Formula  System  Functional  Remark  Shortest bond from adsorbate Mo to surface Mo [Å]  Minimum bond length from adsorbed-species chlorine to surface molybdenum [Å]  Maximum Mo-Cl bond length within the adsorbate [Å]
MoCl₅ on Mo(110) with 3.6 preadsorbed CH₃ per nm²  slab cell with a surface area of 1.12 nm²  rev-vdW-DF2  a bond is so stretched that an adsorbate may be little more than its pieces; an adsorbed state may be short-lived; it may split as it lands  2.54  2.44  2.48